First-principles data

| compound | case | theory | remark | Fermi contact term of the C1̄3 hyperfine interaction on the highest-spin-density atom, charge state 0 [MHz] |
|---|---|---|---|---|
| a Si vacancy near the interface of SiO2 on 4H-SiC(1-100) | 5.5 Å into the 4H-SiC from interface 1, at a site bonded to 4 C | hybrid DFT (HSE06) | one site in one model; the defect moves or rebonds away from this site; this method missed its lab check | 61.8 |
| near-interface C_O with added H in a-SiO₂/a-InGaZnO₄ (model 2) | 1.9 Å into the amorphous InGaZnO4 from interface 1 | hybrid DFT (HSE06) | one site in one model; its depth differs with its charge; this method missed its lab check | 41.8 |